DFT results

## monoclinic hafnia (P2₁/c, No. 14), niobium–fluorine defect pair (NbHf–FO), charge +1, spin 1/2, on the O site with 3 Hf at a mean 2.08 Å, about C1 symmetry, nucleus: Hf with 7 O at 2.03 to 2.28 Å, 3.35 Å from the atom with the most spin
HSE06 results
remark: hardly checked against measurements for such a metal; the isotropic part lacks core polarization
isotropic hyperfine coupling constant of ¹⁷⁷Hf: 10.5 MHz
axial part (A∥ − A_iso)/2 of the ¹⁷⁷Hf hyperfine tensor: 0.51 MHz